Computed values

scalar-relativistic Hartree-Fock gives a two-atom system of uncharged O and S in free space (lowest-lying state found, classical elastic scattering, repulsive part of the interaction, vs. relative kinetic energy) (remark: not checked against measurements) a MTCS at 100 eV of 2.01 Å², a MTCS at 300 eV of 1.18 Å², a MTCS at 1000 eV of 0.486 Å² and a MTCS at 3000 eV of 0.193 Å².
RPBE//rev-vdW-DF2 gives H loss from Mo(N(CH3)2)4* to give Mo(CH3NCH2)(N(CH3)2)3* and H* on Mo(110) in the presence of 9.1 C adatoms per nm² (simulation cell of 1.75 nm² in the surface plane) (remark: the layer has a lower arrangement that the search missed; the surface itself rearranges; counts from the reactant's rearranged layer; may include a further rebuilding of the surface) a TS energy vs. gas-phase reactant of -0.64 eV.
HSE06 on r2SCAN+rVV10 geometries gives an m-ZrO2 (100) slab in vacuum (P21/c, 5 cation layers) (no adsorbates) (remark: this method missed its lab check; the k-mesh can miss a band edge) an ionisation potential from the bulk valence band maximum at the higher-vacuum-level face of 8.52 eV and an ionisation energy I from bulk Ev at the face with lower E_vac of 8.22 eV.
r2SCAN predicts that I trapped at a vacancy in Cu (space group Fm-3m) (I next to 12 Cu) (remark: not checked against measurements; the small cell strains the interstitial, raising its energy) has a vacancy trapping energy of interstitial iodine neglecting zero-point energy (positive when trapping is favorable) of 4.49 eV and an interstitial I–vacancy binding energy including zero-point energy (positive = attractive) of 4.49 eV.
ωB97M-V//PBE0-D3(BJ) gives the gas-phase reaction SiMe3(O2CH) → SiMe3 + O2CH (remark: not checked against measurements) a bond dissociation enthalpy (BDE) at 298 K of 532.2 kJ/mol, a Gibbs energy change on reaction at 298 K and 1 bar of 480 kJ/mol, a Gibbs energy change on reaction at 500 K and 1 bar of 444 kJ/mol and a Gibbs energy change on reaction at 700 K and 1 bar of 407 kJ/mol.
CCSD(T)//ωB97X-D3(BJ) gives the oxidative addition RhCl(PF3)(g) + H2O(g) → RhH(OH)Cl(PF3)(g) (remark: the same calculation in ωB97M-V missed its lab check on activation energies; its basis overbinds saddles with such heavy atoms, so the barrier is probably too low) a transition-state enthalpy relative to the separated reactants at 298 K for the triplet pathway of 127.4 kJ/mol.
transition-state theory on rev-vdW-DF2//r2SCAN+rVV10 gives the etch step (*Ge)3GeH + HBr(g) → (*Ge)2GeHBr + *GeH (HBr breaking the Ge-Ge back bond) on H/Ge(111) at a coverage of one H on every top-layer Ge atom (periodic slab with a lateral area of 1.25 nm²) (remark: r2SCAN+rVV10 missed its lab check on barriers) a log10 of the reaction rate per free site in s⁻¹ from the gas phase at 1 Torr and 25 °C of -18.5, a log10 of the reaction rate per free site in s⁻¹ from the gas phase at 1 Torr and 250 °C of -9.2, a log10 of the reaction rate per free site in s⁻¹ from the gas phase at 1 Torr and 600 °C of -4.1, a log10 of the rate constant in s⁻¹ for reaction from the adsorbed state at 25 °C of -11.4 and a log10 of the rate constant in s⁻¹ for reaction from the adsorbed state at 250 °C of -1.2.
harmonic transition-state theory on RPBE//rev-vdW-DF2 gives the decomposition SiH2Cl2* → SiH2Cl* + Cl* over Si-terminated IrSi(011), indexed with b < a < c (remark: no saddle was found on the path; further bonds break past the saddle; the reactant is unbound in this method, so this means little) a log10(kf/s⁻¹) at 200 °C of 13.0, a log10(kf/s⁻¹) at 300 °C of 13.1 and a log10(kf/s⁻¹) at 400 °C of 13.1.
r2SCAN gives an O atom (bonded to 2 In, 1 Ga and 1 Zn at 1.90 to 2.37 Å) in amorphous In-Ga-Zn oxide (In:Ga:Zn = 4:2:3) (defect-free, quenched sample 3) (remark: such values missed their lab check; a learned potential made the glass) a nuclear quadrupole coupling constant C_Q of ¹⁷O of 2.18 MHz and an asymmetry parameter of the nuclear quadrupole interaction of 0.68.
rev-vdW-DF2 predicts that an AlH3I adsorbate on γ-phase TiAl(110) with Al termination (remark: this method missed its lab check; a bond is so stretched that an adsorbate may be little more than its pieces) has a formation energy E_f with respect to solid aluminum and gaseous HI and H2 of -2.58 eV.
harmonic transition-state theory on rev-vdW-DF2 predicts that the reaction Ni(CH2CHCH2)(Cp)* → Ni(Cp)* + CH2CHCH2* on Al/Ni-terminated NiAl(110) precovered with 2.1 CH2CHCH2 per nm² (simulation cell of 0.94 nm² in the surface plane) (remark: this method missed its lab check on clean surfaces' barriers; DFT didn't follow the whole path; may be too fast, as any rise to the separated fragments isn't counted) has a log10(kf/s⁻¹) at 200 °C of 2.7, a log10(kf/s⁻¹) at 300 °C of 4.5, a log10(kf/s⁻¹) at 400 °C of 5.8 and a log10(reaction probability per collision from the gas) at 300 °C, site blocking by the layer ignored of -7.0.
scalar-relativistic CCSD(T) predicts that a two-atom system of uncharged N and Re in free space (lowest-energy state found, zero impact parameter, as a function of c.m. collision energy) (remark: not checked against measurements; lacks spin-orbit coupling, which matters here) has a minimum approach distance at an energy of 1 eV of 1.312 Å, a minimum approach distance at an energy of 3 eV of 1.276 Å, a minimum approach distance at an energy of 10 eV of 1.188 Å, a minimum approach distance at an energy of 30 eV of 1.048 Å and a minimum approach distance at an energy of 100 eV of 0.851 Å.